Computed values

With r2SCAN meta-GGA, we obtain for monoclinic STeTi6 (space group #12) (2 + 2 superlattice) a formation enthalpy of -0.63 eV per atom.
Calculations on ZnHgAs2P2 (space group R3m) (1 + 1 superlattice) with WC (remark: doubtful: it includes the strain energy of another functional's geometry) yield a formation enthalpy of 0.17 eV per atom.
Calculations on Pd4Ag2ZnHg (space group P4/mmm) (1 + 1 superlattice) with DFT-LDA (remark: doubtful: it includes the strain energy of another functional's geometry) yield a formation enthalpy of -0.20 eV per atom.
With HSE06 hybrid DFT, we obtain for monoclinic Bi2O8TaV (space group #13) (2 + 2 superlattice) a formation enthalpy of -2.07 eV per atom.
Calculations on tetragonal BaCu6Si2Sr (space group #115) (1 + 1 superlattice) with r2SCAN meta-GGA yield a formation enthalpy of -0.18 eV per atom.
Calculations on tetragonal Co2InNb2 (space group #127) with DFT (PBEsol) yield a formation enthalpy of -0.17 eV per atom.
With PET-OMat-S (machine-learned potential), we obtain for orthorhombic BaGe2Ni2Si2SrZn2 (space group #21) (1 + 1 superlattice) a formation enthalpy of -0.38 eV per atom.
Calculations on monoclinic BiCs2SbTe4 (space group #6) (2 + 2 superlattice) with PBEsol+D3(BJ) (remark: doubtful: it includes the strain energy of another functional's geometry) yield a formation enthalpy of -0.61 eV per atom.